Computed values

formula, space group, theory, remark, result
CsLi2Sb, Fm-3m, r²SCAN+rVV10, -, total magnetic moment per atom 0.0 Bohr magnetons per atom
Ir2Ba4O9, P-3m1, r2SCAN meta-GGA, -, ΔE_f -2.1 eV per atom
InGeSe3, R-3, HSE06 hybrid DFT, -, computed minimum direct band gap 1.82 eV; computed E_g^SOC 1.40 eV
RuNdCa2O6, Pc, r2SCAN meta-GGA, 4f moments left out, maximum local magnetic moment 1.60 μ_B; μ_0M_s 0.00 T; ferromagnetic stabilization energy relative to the lowest competing magnetic order -15 meV per magnetic atom
CrGe, P213, r2SCAN meta-GGA, -, maximum local magnetic moment 2.66 μ_B; μ_0M_s 0.00 T; absolute spin polarisation at the Fermi level 0.00 %; ferromagnetic stabilization energy relative to the lowest competing magnetic order -82 meV per magnetic atom
Cs2Te2, P63/mmc, r2SCAN meta-GGA, -, mean atomic volume 53 Å3/atom
CsK2PrSb2O6, P-3m1, r²SCAN+rVV10, -, bulk modulus 37 GPa
AlCdSbTe, Pmm2, r2SCAN meta-GGA, -, ΔE_f -0.4 eV per atom